crystal, symmetry, system, theory, remark, result
monoclinic HfO2, P2_1/c, "C–Ta complex (C_O–Ta_Hf), charge -2, spin 1/2, on the O site with 4 Hf at a mean 2.20 Å, about C1 symmetry, nucleus: O with 3 Hf at 2.13 to 2.24 Å and 1 Ta at 2.20 Å, 2.2 Å from the atom with the most spin", r2SCAN on HSE06 geometries, -, quadrupole coupling eQVzz/h of ¹⁷O -1.13 MHz; net spin on the atom (in its Voronoi cell) 0.046 electrons
α-Al2O3, -, "Bi on Al's site, net spin 0 μB at charge 0 and 1 μB at charge -1", HSE06, such energies were too low in their lab check, vertical photoionization energy (electron release from charge -1) 2.61 eV; vertical emission energy if radiative (hole capture at charge -1) 5.50 eV
CTa, Fm-3m, "freestanding NW (wire axis ∥ [100], D = 0.76 nm), 18 atoms/cell, cell formula Ta9C9, 300 K, I ∥ wire axis", PBEsol on rescaled r2SCAN geometries, not checked against measurements, ballistic conductance 5.03 G₀; ballistic conductance per cross-sectional area 0.877 ×10¹⁵ S/m²; ratio to the bulk's ballistic conductance per area 0.923; ratio to the bulk's conductivity (at the same constant relaxation time) 0.746
reaction HI* → H* + I* on Ru(0001) precovered with 3.1 Me-amd per nm², -, "1.59 nm² cell, Me-amd: N,N'-dimethylacetamidinate", RPBE//rev-vdW-DF2, any barrier to entering the layer is left out; the saddle is mainly another motion than the bond's breaking, energy of the transition state relative to the gas-phase reactant 1.49 eV